crystal  case  functional  remark  result
amorphous InGaZnO4 of low density (5.53 g/cm³)  Ga atom (neighbours O at 1.84, 1.86, 1.86 and 1.87 Å; nearest metal In at 3.01 Å; 2.39 Å from the defect) at interstitial H (charge +1; as a hydroxyl; nearest metals Ga at 2.4 Å, Ga at 2.5 Å, In at 2.7 Å, Ga at 2.8 Å and In at 3.5 Å)  LAK on r2SCAN geometries  such values missed their lab check; a learned potential made the glass  ⁷¹Ga quadrupole coupling C_Q (eQV_zz/h) -16.8 MHz; η (EFG) 0.70
methylated amorphous SiO2 (a model of SiOCH), with 2.8 Si-CH3 and 1.4 OH per nm², carrying the product of O-H* + Ru(C6H6)(chd) → O-Ru(C6H6)(chd·H)*  reaction Ru(C6H6)(chd·H)* + H2 → RuH(C6H6)* + chd·H2, 1.45 nm² cell, gas at 10 Pa  transition-state theory on r2SCAN+rVV10  not checked against measurements; a lower path may exist; an unconfirmed saddle; one patch of a glass that a learned potential made; the saddle may be that of another motion; the slab may have a lower form; with estimated vibrations  log10 of the net rate per site in s⁻¹ at 150 °C, ignoring competing reactions -12.4; log10 of the net rate per site in s⁻¹ at 250 °C, ignoring competing reactions -9.2; log10 of the net rate per site in s⁻¹ at 350 °C, ignoring competing reactions -7.0; log10 of the net rate per site in s⁻¹ at 450 °C, ignoring competing reactions -5.4
clean m-HfO2(001)  surface Hf atom (bonded to 6 O, and to Cl of the adsorbate; 1.0 Å below the adsorbate-free surface's top heavy atom) beside reacted MoO2Cl2 (split into ClMoO2 (on Hf and O) and Cl (on Hf)), adsorbed at an areal density of 0.95/nm²  HSE06 ΔSCF on r2SCAN+rVV10 geometries  its lab check passed, but had no case like this; the surface is metastable, as it has a lower form; its calibration, in a metal, may not carry over; other products may be lower; less sure for a transition metal in a compound  BE(Hf 4f7/2) relative to E_vac of the surface prior to adsorption (single-line experimental calibration) 21.98 eV
breakdown of Ru(C2H5)Cl3 already adsorbed on ruthenium (0001) into RuCl3* and C2H5*  -  rev-vdW-DF2  this method missed its lab check; further bonds break past the saddle  Ea from the adsorbed reactant 0.56 eV
diamond cubic silicon  Cu-Ga pair (Cu_i–Ga_Si), charge 0, atom: Si with 3 Si at 2.35 to 2.37 Å, 1 Ga at 2.44 Å and 1 Cu at 2.69 Å, 2.4 Å from the defect  r2SCAN ΔSCF  such values missed their lab check; one k-point can split like atoms by about 0.3 eV; the frozen core may make Si's shifts 10 to 20% too large  Si 2p core-level binding energy shift from the defect-free crystal -0.23 eV; initial-state contribution to the Si 2p core-level shift relative to the perfect crystal -0.16 eV; final-state contribution to the Si 2p core-level shift relative to the perfect crystal -0.07 eV
the aqueous cleavage of the Si-N bond of SiH(NH2)2-NHSiH3 (a cluster model of hydrogen-rich nitride or polysilazane) by H3PO4  3 further explicit waters, etchant at 1 mol/L, associative path  ωB97M-V/SMD//B3LYP-D4  this method missed its lab check; probably overstates the barrier, as another protonated group would leave first; ωB97M-V's Si-N barriers are far below those from measured etch rates  gas-phase electronic term ΔE‡_gas of the Gibbs energy of activation at 25 °C 14.2 kJ mol⁻¹; implicit solvation contribution to the free energy barrier at 25 °C 21.1 kJ mol⁻¹; zero-point correction to the Gibbs free energy barrier at 25 °C -11.2 kJ mol⁻¹; ΔH‡_thermal (25 °C, excl. ZPE) -0.4 kJ mol⁻¹; −TΔS‡ at 25 °C 0.7 kJ mol⁻¹
single Mo adatom at a close-packed step on Mo(110)  -  transition-state theory on RPBE with r2SCAN+rVV10's prefactor  the same calculation in r2SCAN+rVV10 missed its lab check on barriers  hopping rate per path for step descent at 25 °C 5.7e-13 s⁻¹; hopping rate per path for step descent at 100 °C 5e-08 s⁻¹; hopping rate per path for step descent at 250 °C 0.021 s⁻¹; hopping rate per path for step descent at 400 °C 28 s⁻¹
ZrO2 (Pca2₁) doped with Si at 6.25% of the cation sublattice  +1% biaxially strained (111) film, disorder represented by a single Zr30Si2O64 SQS, concerted polarization flip along the tetragonal pathway  LDA  not checked against measurements; the polar phase is strongly distorted  ferroelectric switching energy barrier 21.5 meV per formula unit; ΔE between final and initial polarization states, E_final − E_initial, with dopants kept on their original sites 16.8 meV per formula unit; half the switched polarization along c 44.8 μC/cm2
wurtzite gallium nitride  Sb at the Ga position (Sb_Ga), charge 0, atom: N with 4 Ga at 1.89 to 2.22 Å, 2.7 Å from the defect  r2SCAN ΔSCF  such values missed their lab check  N 1s core-level binding energy shift from the defect-free crystal -1.40 eV; initial-state contribution to the N 1s core-level shift relative to the perfect crystal -1.22 eV; final-state contribution to the N 1s core-level shift relative to the perfect crystal -0.18 eV